Crystal	Space group	System	Method	Remark	Substitution energy [eV]
Zn4SSeTe2	R3m	Sb substituting for Zn (next to 3 S and 1 Te), 1 in 16	HSE06	doubtful: it includes the strain energy of another functional's geometry	2.72
YPd4Al3	R-3m	Ga substituting for Al (7-fold site), 1 in 12	HSE06	-	0.37
cubic barium tin oxide	-	B_Sn, 1 out of 8	MACE-MPA-0 (machine-learned potential)	-	0.98
Ge3P4	P-43m	Si substituting for Ge, 1 in 24	r2SCAN+SOC	-	-0.37
Sc3In2GaN6	P-3m1, trigonal	O_N (next to 3 Ga and 3 In), 1 out of 18	BEEF-vdW	doubtful: it includes the strain energy of another functional's geometry	-2.86
rock-salt manganese mononitride	-	Pb_Mn, 1 out of 16	HSE06	not the ground state	4.09
ordered In0.25Ga0.25Al0.5N	P-42c, tetragonal	Ge_In, 1 out of 4	PET-OMat-S (machine-learned potential)	-	0.07
ordered In0.625Al0.375Sb	Amm2, orthorhombic	Sn_Sb (site 4 of 6), 1 out of 16	LDA	-	0.80
Ir2Si	Pnma, orthorhombic	Pt_Ir (site 1 of 2), 1 out of 16	MS0	doubtful: it includes the strain energy of another functional's geometry	-0.02
NbSe2IBr	P-1, triclinic	S_I, 1 out of 6	MACE-MPA-0 (machine-learned potential)	doubtful: it includes the strain energy of another functional's geometry	0.56
Ag2CdSiS4	Pmn21	Bi substituting for S (site 1 of 3), 1 in 16	PBEsol	-	2.46
SnGe5	P1, triclinic	Bi_Sn (site 2 of 2), 1 out of 6	PBEsol	-	0.86
ordered Ga0.5Al0.5P0.5Sb0.5	Pm, monoclinic	Zn_Al (site 1 of 3), 1 out of 12	r2SCAN	-	0.66
LaGa6	P4/nbm, tetragonal	Ge_Ga (5-fold site), 1 out of 24	HSE06	doubtful: it includes the strain energy of another functional's geometry	0.01
HfZr2Se3Te3	P3m1, trigonal	S_Te (site 3 of 3), 1 out of 12	optPBE-vdW	doubtful: it includes the strain energy of another functional's geometry	-1.27
Y2Rh3Cu	R-3m	Au substituting for Cu, 1 in 4	MACE-MPA-0 (machine-learned potential)	-	-0.41
MnNi2Al4	R-3m, rhombohedral	Ag_Ni, 1 out of 8	MACE-MPA-0 (machine-learned potential)	-	1.61
LiLa2FeO6	R-3, rhombohedral	Hf_La, 1 out of 8	r2SCAN+rVV10	not the ground state	0.77
Ag3SbTe4	Pmn21, orthorhombic	Hf_Sb, 1 out of 4	r2SCAN+D3(BJ)	-	-1.90
Zr5AlPb2	C2/c, monoclinic	Sn_Al, 1 out of 4	PBEsol	-	-0.49
aluminum monoxycarbide	I-42d, tetragonal	S_O, 1 out of 8	HSE06	doubtful: it includes the strain energy of another functional's geometry	4.17
Ti2NiAs	P-1, triclinic	P_As, 1 out of 8	HSE06	-	-0.74
Nb2VMo	F-43m, cubic	Hf_V, 1 out of 8	HSE06	-	0.58
ditungsten trinitride	Cm, monoclinic	Sn_W (site 1 of 3), 1 out of 12	BEEF-vdW	doubtful: it includes the strain energy of another functional's geometry	7.28